DFT results

r²SCAN gives TiCoAs (Pnma, #62) a net magnetization of 0.0 Bohr magnetons per atom.

r²SCAN+U gives Mn15O16 (Immm, #71) a calculated density of 5.19 g/cm3 and a decomposition energy ΔE_d (compound minus competing phases) of 22 meV atom⁻¹.

r²SCAN predicts that SrCu2Ga (R-3m, #166) has a formation energy from the elements of -0.3 eV per atom.

HSE gives KCuSe2 (P4/mbm, #127) a calculated E_g^dir of 1.47 eV and a calculated energy gap including spin-orbit interaction of 0.94 eV.

GGA-PBEsol predicts that Os2GeSi2 (Pbcn, #60) has a formation energy from the elements of -0.3 eV per atom.

r²SCAN, against HSE06's band edges predicts that a V(O) center in Hf2ZrO6 (P2_1/c, #14) has a donor level below the CBM of 1.40 eV and a deepest defect transition level, from the nearer of the VBM and CBM of 2.01 eV.

r²SCAN+rVV10 gives Sr5Ir4As4Br2F4 (I4/mmm, #139) a shear elastic modulus of 40 GPa and a Young's modulus (Y) of 102 GPa.

r²SCAN predicts that TaO2F (P4/mmm, #123) has a net magnetization of 0.0 Bohr magnetons per atom.